Computed values

With r2SCAN+rVV10, we obtain for coccinite (mercuric iodide) an incompressibility of 15 GPa. Experimentally, it has a bulk modulus of 15.08 GPa (tetragonal, 293 K, adiabatic, Hill average of single-crystal elastic constants, ultrasonic pulse).
Calculations on trigonal indium niobium bromide (InNbBr$_{6}$) (space group P312) with r2SCAN+rVV10 yield an incompressibility of 12 GPa.
Calculations on orthorhombic aluminum niobium oxide (Al$_{5}$Nb$_{3}$O$_{12}$) (space group Cmcm) with r2SCAN+rVV10 yield an incompressibility of 181 GPa.
With r2SCAN, we obtain for monoclinic ZnGaGeN$_{3}$ (space group P2$_{1}$) an incompressibility of 190 GPa.
Calculations on TaNiOs (space group Pnma) with r2SCAN yield an incompressibility of 273 GPa.
With r2SCAN+U, we obtain for Fe-langasite Ba$_{3}$Fe$_{3}$NbSi$_{2}$O$_{14}$ an incompressibility of 91 GPa.
With r2SCAN, we obtain for orthorhombic ZnIn(AsO$_{4}$)F$_{2}$ (space group Pna2$_{1}$) an incompressibility of 88 GPa.
Calculations on VMoO5F (space group Pc) with r2SCAN yield an incompressibility of 35 GPa.
Calculations on monoclinic cesium thallium indium telluride (CsTlIn$_{2}$Te$_{4}$) (space group C2/c) with r2SCAN+rVV10 yield an incompressibility of 16 GPa.
With r2SCAN, we obtain for tetragonal yttrium iron boride (YFe$_{2}$B$_{2}$) (space group I4/mmm) an incompressibility of 142 GPa.
Calculations on La2(SeO3)3 (space group P-1) with r2SCAN yield an incompressibility of 50 GPa.
With r2SCAN, we obtain for triclinic Dy$_{4}$Mg$_{2}$ZrGeO$_{12}$ (space group P-1) an incompressibility of 171 GPa.
Calculations on ZnSnO2F2 (space group Pmmm) with r2SCAN yield an incompressibility of 153 GPa.
With r2SCAN, we obtain for ScSnP2 (space group R-3m) an incompressibility of 86 GPa.
With r2SCAN, we obtain for orthorhombic barium aluminum niobium oxide (Ba$_{4}$AlNbO$_{8}$) (space group Cmmm) an incompressibility of 110 GPa.
Calculations on Re8CuAl5 (space group P4/mmm) with r2SCAN yield an incompressibility of 245 GPa.
With r2SCAN, we obtain for trigonal scandium hafnium titanium nitride (ScHfTiN$_{3}$) (space group P3m1) an incompressibility of 253 GPa.
Calculations on rhombohedral thulium oxide (space group R-3c) with r2SCAN yield an incompressibility of 166 GPa. Experiment gives Tm2O3 (Mn2O3 type, Ia-3) a bulk modulus of 129.37 GPa (polycrystal, 293 K, isothermal, 96% dense, resonance).
Calculations on zinc silicate phase III with r2SCAN yield an incompressibility of 87 GPa.
With r2SCAN, we obtain for orthorhombic lithium barium iron arsenide (Li$_{2}$Ba$_{3}$Fe$_{4}$As$_{6}$) (space group Immm) an incompressibility of 53 GPa.
With r2SCAN, we obtain for SrCa3Al16O28 (space group P2) an incompressibility of 120 GPa.
Calculations on orthorhombic LiGe$_{3}$N$_{4}$ (space group Imm2) with r2SCAN+rVV10 yield an incompressibility of 120 GPa.
With r2SCAN, we obtain for orthorhombic W$_{2}$Si$_{3}$O$_{12}$ (space group Pbcn) an incompressibility of 107 GPa.
With r2SCAN, we obtain for tetragonal ScHS (space group P4$_{2}$mc) an incompressibility of 112 GPa.